First-principles data

When Cs2SnSe2S in C2/m is calculated with r2SCAN+rVV10, the calculated density is 4.21 g/cc, the formation energy with respect to competing phases is 2 meV/atom and the cohesive energy (E_coh) is 3.38 eV atom⁻¹.

When ordered Hg0.75Cd0.25O in C2 is calculated with r2SCAN+rVV10, the calculated density is 10.55 g/cc, the formation energy with respect to competing phases is 10 meV/atom and the cohesive energy (E_coh) is 2.53 eV atom⁻¹.

We ran r²SCAN on RbTa8C4Se8 in P3m1 and found that its calculated density is 8.19 g/cc, its formation energy with respect to competing phases is 11 meV/atom, its cohesive energy (E_coh) is 6.43 eV atom⁻¹ and its total DOS at the Fermi energy is 0.26 per eV per atom.

We ran r2SCAN+rVV10 on Mg2CdZn2Te5 in I-4m2 and found that its calculated density is 4.91 g/cc, its formation energy with respect to competing phases is 15 meV/atom and its cohesive energy (E_coh) is 2.80 eV atom⁻¹.

We ran r²SCAN on Al24ZrGe4TcO48 in P2 and found that its calculated density is 3.99 g/cc, its formation energy with respect to competing phases is 36 meV/atom and its cohesive energy (E_coh) is 6.21 eV atom⁻¹.

We ran r²SCAN on Sr4TiO6 in R-3c and found that its calculated density is 5.04 g/cc, its formation energy with respect to competing phases is 60 meV/atom and its cohesive energy (E_coh) is 5.78 eV atom⁻¹.

When C11b TaNi2 is calculated with r²SCAN, the calculated density is 12.80 g/cc, the cohesive energy (E_coh) is 6.07 eV atom⁻¹ and the total DOS at the Fermi energy is 0.392 per eV per atom.

We ran r²SCAN on Na5Cu5O6F2 in P21/m and found that its calculated density is 4.49 g/cc, its formation energy with respect to competing phases is 35 meV/atom, its cohesive energy (E_coh) is 3.86 eV atom⁻¹ and its total DOS at the Fermi energy is 0.11 per eV per atom.

When RuOsTe4 in P212121 is calculated with r2SCAN+rVV10, the calculated density is 9.87 g/cc, the formation energy with respect to competing phases is 12 meV/atom and the cohesive energy (E_coh) is 4.49 eV atom⁻¹.

When KNaTl2Te4 in P4/mcc is calculated with r2SCAN+rVV10, the calculated density is 6.25 g/cc, the formation energy with respect to competing phases is 34 meV/atom and the cohesive energy (E_coh) is 2.68 eV atom⁻¹.

We ran r²SCAN on Sc3Mo8N16 in P63/mmc and found that its calculated density is 6.83 g/cc, its formation energy with respect to competing phases is 81 meV/atom, its cohesive energy (E_coh) is 5.84 eV atom⁻¹ and its total DOS at the Fermi energy is 0.34 per eV per atom.

When Hf2IrZn in Fm-3m is calculated with r²SCAN, the calculated density is 14.46 g/cc, the formation energy with respect to competing phases is 118 meV/atom, the cohesive energy (E_coh) is 5.90 eV atom⁻¹ and the total DOS at the Fermi energy is 0.90 per eV per atom.